DFT results

According to r²SCAN, Mo_i in amorphous ZrB$_{2}$ (inserted into the largest voids, then relaxed, average over sites) (remark: this method missed its lab check; a learned potential made the glass; some hops end in hardly any well; single hops understate the barrier to diffusion) has a smallest single-jump activation barrier of 2.66 eV and an E$_{sol}$ at the saddle point of the easiest hop, referenced to bulk Mo of 2.97 eV. According to LDA on r2SCAN+rVV10 geometries, C_N substitutional defect at the 180° DW on (21-30) in wz-AlN (IDB* wall with one kink per 2.5 unit cells, moving by kink propagation, q = -1, wall area per defect 82 Å²) (remark: not checked against measurements; uncorrected for its images' field, which can attract the wall) has a binding energy between defect and domain wall, E$_{b}$ > 0 for attraction of 0.010 eV and an absolute difference in defect energy between the two domains of 0.000 eV. At the ωB97X-D3(BJ) level, the prereaction complex for the insertion RhCl(CO)$_{2}$(g) + SiF$_{2}$(g) → Rh(SiClF$_{2}$)(CO)$_{2}$(g) (S = 0) shows a S − S(separated reactants) at 298 K and 1 bar of -174.4 J/(mol K) and a net Hirshfeld charge on the first reactant moiety of -0.06 e. At the LAK on r2SCAN geometries level, an O atom (bonded to 2 In and 2 Zn; 2.85 Å from the defect) at an O vacancy holding one H (charge -1; as H on metal; the missing O was bonded to 3 In and 1 Zn; nearest metals Ga at 1.7 Å, In at 1.7 Å, In at 2.5 Å, In at 2.9 Å and Zn at 3.2 Å) in amorphous indium gallium zinc oxide with an atomic ratio of In:Ga:Zn = 4:1:1 (remark: such values missed their lab check; a learned potential made the glass; metals trap two of the electrons, and in HSE06 such forms are almost never as stable as charge +1) shows a ¹⁷O quadrupole coupling C_Q (eQV_zz/h) of 1.79 MHz. At the r²SCAN level, an O atom (bonded to 1 In, 1 Ga and 1 Zn; to 2 In and 1 Ga without the defect; 2.49 Å from the defect) at interstitial H (charge -1; as H on metal; nearest metals In at 1.8 Å, In at 1.8 Å, Ga at 2.7 Å, Ga at 3.1 Å and In at 3.2 Å) in am-InGaZnO$_{4}$ (remark: not checked against measurements; a learned potential made the glass; usually not the lowest form at this charge; without the cell's charged background, about 0.2 eV higher per unit of positive charge; with the core hole its sign may differ) shows a ΔE$_{B}$(O 1s, initial state) with respect to the pristine-film O average of -0.56 eV and an O 1s binding energy shift in the initial-state approximation, relative to the same atom without the defect of -0.08 eV. At the r²SCAN level, Bi at the Cu(111)/Ru(0001) coincidence interface (interfacial solute density of one atom per 0.72 nm², 13:12 surface cells in coincidence at 16.1°, ruthenium layer strained by -2.7% and -2.7%) (remark: this method missed its lab check; an idealized interface, with no sites tried inside the Ru; the conductor would break within itself first) shows a ΔW$_{sep}$ per solute atom (Rice-Wang), solute on the Cu fracture surface, negative for embrittlement of -2.39 eV and an areal change in interface separation energy caused by the solute, solute left on the Cu surface of -0.53 J m⁻². According to r²SCAN, an O atom (bonded to 2 Ga and 1 Zn; 2.52 Å from the defect) at interstitial H (charge -1; as H on metal; nearest metals Ga at 1.6 Å, Zn at 1.8 Å, Ga at 3.0 Å, Ga at 3.3 Å and Zn at 3.4 Å) in amorphous In-Ga-Zn oxide (In:Ga:Zn = 1:3:2) (remark: such values missed their lab check; a learned potential made the glass; usually not the lowest form at this charge) has a ¹⁷O quadrupole coupling C_Q (eQV_zz/h) of 4.83 MHz and an asymmetry parameter η of the electric field gradient tensor of 0.72. At the rev-vdW-DF2 level, the band of the twist of CH2 bonded to two C (one mode per cell) at the reacting site after the step N-H* + Si(nPr)Cl3 → N-Si(nPr)Cl2* + HCl on (0001) surface of β-Si$_{3}$N$_{4}$ bearing 6.0 NH$_{2}$ and 6.0 NH per square nanometer (cell area 1.5 nm²) (remark: not checked against measurements; the product may have lower forms) shows an out-of-plane IR intensity per cell of 3.1 km/mol. At the r2SCAN-D4//PBE0-D3(BJ) level, the gas-phase reaction Ta(NtBu)(NMe2)3 + H2 → Ta(NtBu)H(NMe2)2 + HNMe2 (remark: not checked against measurements) shows a reaction enthalpy at 298 K of 88.2 kJ mol⁻¹. According to HSE06, Na on Hf's site in monoclinic HfO2 [P21/c] (net spin 1 μB at charge 0 and 0 μB at charge -1, in a metastable form at charge 0) has an acceptor ionization energy (-1/0) of 1.04 eV and a (-1/0) level's depth below the conduction band minimum of 4.68 eV. At the a mean-field microkinetic model on r2SCAN+rVV10//rev-vdW-DF2 (worse than guessing on published processes) level, thermal ABC-type ALD of CoAl (A = Co(CH$_{2}$CHCH$_{2}$)(CO)$_{3}$, B = Al(CH$_{3}$)$_{3}$, C = H$_{2}$) on Al/Co-terminated CoAl(110) (doses: 10 Pa for 2 s then 100 Pa for 10 s then 100 Pa for 10 s, with 5 s purges) (remark: this model missed its lab check; growth from the precursor alone may be false; the model has no sink for the precursor's carbon, so any that stays limits growth; the slab's lower magnetic state isn't used; unlimited, CVD-like growth from an endless supply of gas, off the film's composition, with solid C favoured) shows a net areal density of Al atoms added per cycle at 300 °C of 3.6 atoms/nm² and a net areal density of Co atoms added per cycle at 300 °C of 2.3 atoms/nm². At the r²SCAN level, the H–H complex (H$_{\mathrm{i}}$–H$_{\mathrm{i}}$) in ZrSiO$_{4}$ [I4$_{1}$/amd] (most stable configuration of each charge state) (remark: not checked against measurements) shows an Ω$_{rel}$ at q = 0 of 3.5 Å3, a strain derivative of the formation energy in charge state 0 under tensile biaxial strain in the (001) plane of -109 meV/% and a dE_f/dε (uniaxial stress ∥ [100], tensile ε > 0, q = 0) of -52 meV/%.